## KSr3Pb3Cl13 (space group R3)
r2SCAN meta-GGA results
magnetic moment: 0.00 μB per atom

## Pd2Cu12AgAu9 (space group P4mm)
r2SCAN meta-GGA results
magnetic moment: 0.00 μB per atom

## W2Re3O2N8H5 (space group Cm)
r2SCAN+rVV10 results
magnetic moment: 0.00 μB per atom

## Sc2MoN4 (space group Pnma)
r2SCAN meta-GGA results
magnetic moment: 0.00 μB per atom

## Y3InSe5 (space group P21/m)
r2SCAN+rVV10 results
magnetic moment: 0.00 μB per atom

## NaAl3Si2F18 (space group P-3m1)
r2SCAN meta-GGA results
magnetic moment: 0.00 μB per atom

## BaCaTe2 (space group P63/mmc)
r2SCAN+rVV10 results
magnetic moment: 0.00 μB per atom

## Ba2IrO4 (space group C2)
r2SCAN meta-GGA results
magnetic moment: 0.00 μB per atom